DFT results

Compound	Space group	System	Method	Remark	Result
NbN	P-6m2	F trapped at a vacancy of Nb, F next to 2 Nb and 4 N, including the vacancy's formation, F taken from HF with release of H2, removed Nb referred to the pure element	r2SCAN+rVV10 on rescaled r2SCAN geometries	not checked against measurements	energy of solution ΔE_sol (ZPE not included) 4.26 eV; zero-point-corrected dissolution energy (zero-point term from r²SCAN) 4.23 eV
cubic ScAl	Pm-3m, cubic	Pd(Sc), rich limits from the elemental reference phases or the onset of spontaneous vacancy formation, neglecting secondary compound phases	DFT-r2SCAN	not checked against measurements; may not be converged with the cell's size	dissolution energy of Pd from bulk Pd (Sc-rich) -0.46 eV; dissolution energy of Pd from bulk Pd (Al-rich) -1.45 eV
cubic RhAl	Pm-3m, cubic	Ti(Rh)	RPBE on r2SCAN geometries	not checked against measurements	defect formation energy of dissolved Ti, chemical potentials fixed by bulk Ti and bulk Rh 2.22 eV
cubic ZrC	Fm-3m, cubic	Ni(Zr)	optB86b-vdW on r2SCAN geometries	not checked against measurements	defect formation energy of dissolved Ni, chemical potentials fixed by bulk Ni and bulk Zr 5.98 eV
excess Au atom in non-crystalline Ru50Ti50	-	inserted into the largest voids, then relaxed, average over sites	DFT-r2SCAN	not checked against measurements; a learned potential made the glass	incorporation energy with respect to bulk Au 0.07 eV
NbC	Fm-3m	Mn replacing C	DFT-r2SCAN	not checked against measurements	heat of solution of manganese (references: bulk Mn, diamond-phase carbon) 4.84 eV
trigonal Ni2Al3	P-3m1, trigonal	W(Al), lowest-energy inequivalent site	PBEsol on r2SCAN geometries	not checked against measurements	defect formation energy of dissolved W, chemical potentials fixed by bulk W and bulk Al 2.51 eV
cubic Mo3Si	Pm-3n, cubic	B(i), most stable site, B taken from α-rhombohedral B	r2SCAN+rVV10 on rescaled r2SCAN geometries	not checked against measurements	energy of solution ΔE_sol (ZPE not included) 3.49 eV
NbSi2	P6222	Be on Nb's site	optB86b-vdW on r2SCAN geometries	not checked against measurements	defect formation energy of dissolved Be, chemical potentials fixed by bulk Be and bulk Nb 3.63 eV
tetragonal TiAlN2	I41/amd, tetragonal	Br at a vacancy trap on the N sublattice, Br with 3 Al, 3 Ti, 10 N neighbours, energy includes forming the N vacancy, reference states Br2 gas for the impurity and pure N for the removed atom	DFT-r2SCAN	not checked against measurements	energy of solution ΔE_sol (ZPE not included) 7.95 eV; ZPE-corrected solution energy 7.99 eV
excess In atom in non-crystalline LaAlO3	-	charge 0 e, most stable site in each amorphous cell, cell-averaged	r2SCAN+rVV10 on r2SCAN geometries	not checked against measurements; a learned potential made the glass; charge or spin leaves the guest in some cells	incorporation energy with respect to bulk In 2.24 eV; insertion energy relative to an isolated In atom -0.41 eV
hexagonal Ti2AlC	P63/mmc, hexagonal	N at a vacancy trap on the Al sublattice, N uptake from NH3 with H2 evolution, at a site bordered by 2 Al and 2 Ti, counting the cost of creating the vacancy by moving one Al to its elemental phase	r2SCAN+rVV10 on rescaled r2SCAN geometries	not checked against measurements	energy of solution ΔE_sol (ZPE not included) 2.44 eV; zero-point-corrected dissolution energy (zero-point term from r²SCAN) 1.99 eV
NiAl	Pm-3m	K on Al's site	optB86b-vdW on r2SCAN geometries	not checked against measurements	defect formation energy of dissolved K, chemical potentials fixed by bulk K and bulk Al 5.69 eV
excess Zn atom in non-crystalline Ni60Nb40	-	inserted into the largest voids, then relaxed, average over sites	DFT-r2SCAN	not checked against measurements; a learned potential made the glass	incorporation energy with respect to bulk Zn 0.42 eV; transition-state solution energy for the easiest hop, relative to bulk zinc 1.65 eV
cubic RuAl	Pm-3m, cubic	Hf(Ru), rich limits from the elemental reference phases or the onset of spontaneous vacancy formation, neglecting secondary compound phases	optB86b-vdW on r2SCAN geometries	not checked against measurements	dissolution energy of Hf from bulk Hf (Ru-rich) 0.31 eV; dissolution energy of Hf from bulk Hf (Al-rich) -0.95 eV
an extra Ir atom in amorphous GeO2	-	charge +1, Fermi level at mid-gap, mean over cells' lowest sites	DFT-r2SCAN	not checked against measurements; a learned potential made the glass	incorporation energy with respect to bulk Ir 2.77 eV; insertion energy relative to an isolated Ir atom -4.34 eV
orthorhombic ZrSi2	Cmcm, orthorhombic	Sb(Zr)	DFT-r2SCAN	not checked against measurements	defect formation energy of dissolved Sb, chemical potentials fixed by bulk Sb and bulk Zr 5.37 eV
tetragonal Ta4N5	I4/m, tetragonal	Rh(i)	optB86b-vdW on r2SCAN geometries	not checked against measurements	heat of solution of Rh from bulk rhodium 2.90 eV
cubic AuAl2	Fm-3m, cubic	Pd(Au)	optB86b-vdW on r2SCAN geometries	not checked against measurements	defect formation energy of dissolved Pd, chemical potentials fixed by bulk Pd and bulk Au -0.63 eV
cubic WN	Pm-3m, cubic	Sc(W), rich limits from the elemental reference phases or the onset of spontaneous vacancy formation, neglecting secondary compound phases	DFT-r2SCAN	not checked against measurements	dissolution energy of Sc from bulk Sc (W-rich) -0.82 eV; dissolution energy of Sc from bulk Sc (N-rich) -1.78 eV
NiSi	Pnma	O trapped at a vacancy of Si, O next to 1 Si and 3 Ni, including the vacancy's formation, O taken from O2 gas, removed Si referred to the pure element	RPBE on rescaled r2SCAN geometries	not checked against measurements	energy of solution ΔE_sol (ZPE not included) 0.99 eV; zero-point-corrected dissolution energy (zero-point term from r²SCAN) 1.02 eV
RuSi	Pm-3m	Na on Si's site	PBEsol on r2SCAN geometries	not checked against measurements; may not be converged with the cell's size	defect formation energy of dissolved Na, chemical potentials fixed by bulk Na and bulk Si 1.79 eV
orthorhombic TiSi2	Fddd, orthorhombic	Bi(Ti), rich limits from the elemental reference phases or the onset of spontaneous vacancy formation, neglecting secondary compound phases	optB86b-vdW on r2SCAN geometries	not checked against measurements	dissolution energy of Bi from bulk Bi (Ti-rich) 5.78 eV; dissolution energy of Bi from bulk Bi (Si-rich) 4.12 eV
amorphous La2Si2O7	-	one H2O molecule, at one cell's lowest site, centred 1.77 Å from the nearest atom of the undisturbed glass, closest contact H to O 1.46 Å	r2SCAN on r2SCAN+rVV10 geometries	not checked against measurements; a learned potential made the glass; bonds of the glass change; for the intact gas, which may also react with the glass; the energy may include a settling of the glass; a lower site may be missing	gas insertion energy E_ins (w.r.t. the free gas, negative for binding) -0.67 eV